Q: What does PET-OMat-S (machine-learned potential) give for Mn16PbGe (C2/m)?
A: The polycrystalline shear modulus in the Voigt-Reuss-Hill approximation is 68.83 GPa, the isotropic Young's modulus in the Voigt–Reuss–Hill (VRH) scheme is 182.5 GPa, the ν_VRH is 0.326, the longitudinal sound speed in the polycrystalline material is 5.393 km s⁻¹, the transverse sound velocity vt of the polycrystalline aggregate is 2.741 km s⁻¹ and the Debye temperature from elastic constants is 403.2 K.